Task: estimate the rigid-ion Morse (force field) result for SnSiGe2O8 [P-1].
Answer: polycrystalline transverse sound velocity 4.907 km/s and elastic-constant Debye temperature T_D 762.0 K

Q: What does MACE-MPA-0 (machine-learned potential) give for SnZnMgO4 [#74]?
A: The polycrystalline transverse sound velocity is 3.275 km/s and the elastic-constant Debye temperature T_D is 480.1 K.